Computed values

Crystal, Symmetry, System, Theory, Remark, Surface energy [J/m2]
(100) YTi2Co2 surface, "I4/mmm, tetragonal", 4.1 Å thick film, HSE06, doubtful: it includes the strain energy of another functional's geometry, 1.63
dimanganese arsenide (Mn2As), "F-43m, cubic", "(110) face, 9.7 Å thick film", LDA, doubtful: it includes the strain energy of another functional's geometry, 2.23
LuZnSn2, P4/nmm, "(100) surface, 4.3 Å film", HSE06, doubtful: it includes the strain energy of another functional's geometry, 0.76
(111) Fe2Rh6B surface, "Fm-3m, cubic", 13.4 Å thick film, r2SCAN, -, 2.17